| Compound | Symmetry | Case | Method | Remark | Result |
|---|---|---|---|---|---|
| GaN | - | V_Ga-F_N, energetically preferred configuration in each charge state | HSE06 | not checked against measurements | shift of the defect formation energy on -1.5% hydrostatic volume change, q = -1, Fermi level pinned at the valence band maximum 82 meV; shift of the defect formation energy on +1.5% hydrostatic volume change, q = -1, Fermi level pinned at the valence band maximum -99 meV; E_form(ε_biax = -2%) − E_form(ε_biax = 0), (001) plane, q = -1, EF = EV 65 meV; E_form(ε_biax = +2%) − E_form(ε_biax = 0), (001) plane, q = -1, EF = EV -367 meV; E_form(ε = -1%) − E_form(ε = 0), uniaxial σ ∥ [100], q = -1, EF = EV, lowest-energy orientation -18 meV; E_form(ε = +1%) − E_form(ε = 0), uniaxial σ ∥ [100], q = -1, EF = EV, lowest-energy orientation -71 meV |
| HfSiO4 | No. 141 | Ti_Hf-Al_Si, energetically preferred configuration in each charge state | HSE06 | the supercell may bias an open shell's anisotropy; not checked against measurements | hydrostatic strain-induced shift in formation energy for charge state q = 0 at ΔV/V = -1.5% -38 meV; hydrostatic strain-induced shift in formation energy for charge state q = 0 at ΔV/V = +1.5% 30 meV; change in defect formation energy at -2% biaxial strain in the (001) plane for charge state 0 -246 meV; change in defect formation energy at +2% biaxial strain in the (001) plane for charge state 0 177 meV; E_form(ε = -1%) − E_form(ε = 0), uniaxial σ ∥ [100], q = 0, lowest-energy orientation -88 meV; E_form(ε = +1%) − E_form(ε = 0), uniaxial σ ∥ [100], q = 0, lowest-energy orientation 13 meV |
| monoclinic HfO2 | No. 14 | Cu_i-Sr_Hf, energetically preferred configuration in each charge state | HSE06 | not checked against measurements | shift of the defect formation energy on -1.5% hydrostatic volume change, q = +1, Fermi level pinned at the valence band maximum 384 meV; shift of the defect formation energy on +1.5% hydrostatic volume change, q = +1, Fermi level pinned at the valence band maximum -396 meV; E_form(ε_biax = -2%) − E_form(ε_biax = 0), (001) plane, q = +1, EF = EV 758 meV; E_form(ε_biax = +2%) − E_form(ε_biax = 0), (001) plane, q = +1, EF = EV -798 meV; ΔEf (q = +1, EF = E_VBM) at -1% strain under uniaxial stress along [100] 188 meV; ΔEf (q = +1, EF = E_VBM) at +1% strain under uniaxial stress along [100] -197 meV |
| baddeleyite (ZrO2) | - | Y_Zr-Nb_Zr, energetically preferred configuration in each charge state | HSE06 | the supercell may bias an open shell's anisotropy; not checked against measurements | shift of the defect formation energy on -1.5% hydrostatic volume change, q = -1, Fermi level pinned at the valence band maximum 83 meV; shift of the defect formation energy on +1.5% hydrostatic volume change, q = -1, Fermi level pinned at the valence band maximum -70 meV; E_form(ε_biax = -2%) − E_form(ε_biax = 0), (001) plane, q = -1, EF = EV 237 meV; E_form(ε_biax = +2%) − E_form(ε_biax = 0), (001) plane, q = -1, EF = EV -203 meV; ΔEf (q = -1, EF = E_VBM) at -1% strain under uniaxial stress along [100] 60 meV; ΔEf (q = -1, EF = E_VBM) at +1% strain under uniaxial stress along [100] -62 meV |
| wurtzite AlN | P63mc | Ge on Al's site next to Hf on Al's site, in its lowest form at each charge | HSE06 | not checked against measurements | shift of the defect formation energy on -1.5% hydrostatic volume change, q = -2, Fermi level pinned at the valence band maximum 352 meV; shift of the defect formation energy on +1.5% hydrostatic volume change, q = -2, Fermi level pinned at the valence band maximum -349 meV; E_form(ε_biax = -2%) − E_form(ε_biax = 0), (001) plane, q = -2, EF = EV 936 meV; E_form(ε_biax = +2%) − E_form(ε_biax = 0), (001) plane, q = -2, EF = EV -1018 meV; E_form(ε = -1%) − E_form(ε = 0), uniaxial σ ∥ [100], q = -2, EF = EV, lowest-energy orientation 164 meV; E_form(ε = +1%) − E_form(ε = 0), uniaxial σ ∥ [100], q = -2, EF = EV, lowest-energy orientation -195 meV |
| 4H-SiC | P63mc | C on Si's site next to Ga on Si's site, in its lowest form at each charge | HSE06 | not checked against measurements | hydrostatic strain-induced shift in formation energy for charge state q = 0 at ΔV/V = -1.5% -127 meV; hydrostatic strain-induced shift in formation energy for charge state q = 0 at ΔV/V = +1.5% 120 meV; change in defect formation energy at -2% biaxial strain in the (001) plane for charge state 0 -407 meV; change in defect formation energy at +2% biaxial strain in the (001) plane for charge state 0 311 meV; E_form(ε = -1%) − E_form(ε = 0), uniaxial σ ∥ [100], q = 0, lowest-energy orientation -103 meV; E_form(ε = +1%) − E_form(ε = 0), uniaxial σ ∥ [100], q = 0, lowest-energy orientation 29 meV |